| compound | system | method | remark | result |
|---|---|---|---|---|
| elementary step CH$_3$OH* → CH$_2$OH* + H* on C$_2$H$_5$-covered Ru(0001) with 5.9 preadsorbed C$_2$H$_5$ per nm² | 1.02 nm² surface supercell | r²SCAN+rVV10//rev-vdW-DF2 | the same calculation in rev-vdW-DF2 missed its lab check on clean surfaces' barriers; the barrier may be too high, as the path starts above the reactants' lowest state | activation barrier from the adsorbed reactant 1.17 eV; reverse activation barrier from the separately adsorbed products 1.07 eV; energy of the transition state relative to the gas-phase reactant 0.77 eV |
| reaction AlH2(hfac)* → AlH2* + hfac* on Al/Cu-terminated η2-CuAl(001) (axes b < c < a) | hfac: hexafluoroacetylacetonate | RPBE//rev-vdW-DF2 | only an estimate, as no saddle converged | activation barrier from the adsorbed reactant 1.19 eV; energy of the transition state relative to the gas-phase reactant -0.45 eV |
| reaction MoCp2Cl2* → Mo(cyclo[CCHCHCHCH])CpCl2* + H* on Mo(110) precovered with 1.7 (Cp) per nm² | 1.75 nm² surface supercell | rev-vdW-DF2 | this method missed its lab check on clean surfaces' barriers; an adsorbed state may be short-lived; the barrier may be too low, as DFT didn't follow the whole path | activation barrier from the adsorbed reactant 0.28 eV |
| reaction Rh(acac)(CO)2* → Rh(CH3C(O)CHC(CH2)O)(CO)2* + H* on Rh(100) | acac: acetylacetonate | r²SCAN+rVV10//rev-vdW-DF2 | the same calculation in rev-vdW-DF2 missed its lab check | activation barrier from the adsorbed reactant 0.51 eV; energy of the transition state relative to the gas-phase reactant -4.37 eV |
| the reaction W(C6H6)2* → W(C6H6)* + C6H6* on W(110) | - | rev-vdW-DF2 | this method missed its lab check; the path may rise further; only an estimate, as no saddle converged | activation barrier from the adsorbed reactant 0.91 eV; energy of the transition state relative to the gas-phase reactant -0.98 eV |
| reaction SiCl4* → SiCl3* + Cl* on Si-terminated tetragonal MoSi2(112) precovered with 3.6 (Cp) per nm² | 1.65 nm² surface supercell | RPBE//rev-vdW-DF2 | the barrier may be too high, as the path starts above the reactants' lowest state; the layer rearranges into a higher form than its reference, and a lower one may exist; the search may have missed a lower arrangement of the layer; the saddle is mainly another motion than the bond's breaking; the reactant is unbound in this method, so this means little | activation barrier from the adsorbed reactant 4.30 eV |
| dissociation of SiH$_2$Br* into SiH$_2$* and Br* on the Si-terminated HfSi(210) surface (lattice parameters b < c < a) | - | rev-vdW-DF2 | this method missed its lab check | activation barrier from the adsorbed reactant 0.35 eV |
| reaction Si2H6* → 2 SiH3* on Ni-terminated δ-Ni2Si(100) (axes b < a < c) precovered with 5.7 CO per nm² | 1.05 nm² surface supercell | optB88-vdW//rev-vdW-DF2 | the same calculation in rev-vdW-DF2 missed its lab check on clean surfaces' barriers; an adsorbate has partly split; it may split as it lands; the layer rearranges into a higher form than its reference, and a lower one may exist | activation barrier from the adsorbed reactant 0.35 eV |
| the reaction PH3* → PH2* + H* on Co/Si-terminated CoSi2(110) | - | optB88-vdW//rev-vdW-DF2 | the same calculation in rev-vdW-DF2 missed its lab check | activation barrier from the adsorbed reactant 0.85 eV; energy of the transition state relative to the gas-phase reactant -0.53 eV |
| elementary step NH$_3$* → NH$_2$* + H* on CH$_2$CHCH$_2$-covered Ir(111) with 1.9 preadsorbed CH$_2$CHCH$_2$ per nm² | 1.03 nm² surface supercell | rev-vdW-DF2 | this method missed its lab check on clean surfaces' barriers | activation barrier from the adsorbed reactant 1.19 eV; reverse activation barrier from the separately adsorbed products 0.96 eV; energy of the transition state less that on the clean surface, both relative to the gas 0.20 eV |
| the reaction CCHCHCO* → CHCHC* + CO* on Pt(111) | - | optB88-vdW//rev-vdW-DF2 | the same calculation in rev-vdW-DF2 missed its lab check | activation barrier from the adsorbed reactant 0.94 eV |
| conversion of adsorbed Hf(NH$_3$)Cl$_3$ to adsorbed Hf(HCl)(NH$_2$)Cl$_2$ on the Hf/N-terminated HfN(100) surface | - | rev-vdW-DF2 | this method missed its lab check | activation barrier from the adsorbed reactant 1.67 eV |
| HI* scission (→ H* + I*) on ZrSi$_2$(021), Si-terminated, with lattice parameters c < a < b | - | rev-vdW-DF2 | this method missed its lab check; the saddle is mainly another motion than the bond's breaking | activation barrier from the adsorbed reactant 0.15 eV; energy of the transition state relative to the gas-phase reactant -0.34 eV |
| reaction Pt(CH3)2(CO)2* → Pt(CH3)(CO)2* + CH3* on Si-terminated PtSi(011) (axes b < a < c) precovered with 2.5 H per nm² | 1.58 nm² surface supercell | r²SCAN+rVV10//rev-vdW-DF2 | the same calculation in rev-vdW-DF2 missed its lab check on clean surfaces' barriers; it may split as it lands | activation barrier from the adsorbed reactant 0.11 eV |
| reaction Al(Me-amd)(CH3)2* → Al(Me-amd)(CH3)* + CH3* on Al-terminated Ni2Al3(10-11) | Me-amd: N,N'-dimethylacetamidinate | RPBE//rev-vdW-DF2 | - | activation barrier from the adsorbed reactant 0.49 eV; energy of the transition state relative to the gas-phase reactant -0.02 eV |
| the reaction SiHCl3* → SiCl3* + H* on Si-terminated TaSi2(10-12) precovered with 7.9 CH3O per nm² | 1.53 nm² cell | r²SCAN+rVV10//rev-vdW-DF2 | the same calculation in rev-vdW-DF2 missed its lab check on clean surfaces' barriers; the surface itself rearranges; the layer rearranges into a lower form than its reference; an adsorbed state may be short-lived; the layer has a lower arrangement that the search missed; counts from the reactant's rearranged layer; the search may have missed a lower arrangement of the layer; may include a further rebuilding of the surface; the barrier may be too low, as DFT didn't follow the whole path | activation barrier from the adsorbed reactant 0.68 eV |
| reaction Al(EtCp)Cl2* → AlCl2* + (EtCp)* on Al/Co-terminated CoAl(110) | - | RPBE//rev-vdW-DF2 | an adsorbate's ring lies on the surface, and has nearly left its metal; the program warned about an electronic state | activation barrier from the adsorbed reactant 0.30 eV |
| the reaction Al(iPr-amd)* → Al* + iPr-amd* on Al-terminated NiAl(100) | iPr-amd: N,N'-diisopropylacetamidinate | rev-vdW-DF2 | this method missed its lab check | activation barrier from the adsorbed reactant 0.63 eV |
| SiH$_2$I$_2$(ad) → SiHI$_2$(ad) + H(ad) on Ni/Si-terminated NiSi(111) precovered with CO at 8.6 × 10¹⁴ cm⁻² | 1.16 nm² surface supercell | optB88-vdW//rev-vdW-DF2 | the same calculation in rev-vdW-DF2 missed its lab check on clean surfaces' barriers; the surface itself rearranges; it may split as it lands; the layer rearranges into a higher form than its reference, and a lower one may exist; the barrier may be too low, as DFT didn't follow the whole path | activation barrier from the adsorbed reactant 2.04 eV |
| reaction Cu(hfac)(cod)* → Cu(CF3C(O)CC(CF3)O)(cod)* + H* on Al-terminated θ-CuAl2(001) precovered with 3.8 C2H5 per nm² | 1.83 nm² cell, cod: 1,5-cyclooctadiene, hfac: hexafluoroacetylacetonate | optB88-vdW//rev-vdW-DF2 | the same calculation in rev-vdW-DF2 missed its lab check on clean surfaces' barriers; the layer rearranges into a higher form than its reference, and a lower one may exist; an adsorbed state may be short-lived; it may split as it lands; the surface itself rearranges | activation barrier from the adsorbed reactant 2.46 eV |
| SiH$_2$I$_2$(ad) → SiH$_2$I(ad) + I(ad) on Co/Si-terminated CoSi(100) precovered with PF$_3$ at 4.3 × 10¹⁴ cm⁻² | 1.17 nm² surface supercell | optB88-vdW//rev-vdW-DF2 | the same calculation in rev-vdW-DF2 missed its lab check on clean surfaces' barriers; only an estimate, as no saddle converged | activation barrier from the adsorbed reactant 1.41 eV; reverse activation barrier from the separately adsorbed products 2.09 eV; energy of the transition state relative to the gas-phase reactant 0.35 eV |
| bond scission step AlI$_3$* → AlI$_2$* + I* on the Al/Ir-terminated (110) facet of IrAl at an initial coverage of 7.8 Cl* per nm² | 1.02 nm² surface supercell | optB88-vdW//rev-vdW-DF2 | the same calculation in rev-vdW-DF2 missed its lab check on clean surfaces' barriers; the layer rearranges into a higher form than its reference, and a lower one may exist; the barrier may be too high, as the path starts above the reactants' lowest state; the saddle is mainly another motion than the bond's breaking | activation barrier from the adsorbed reactant 0.63 eV |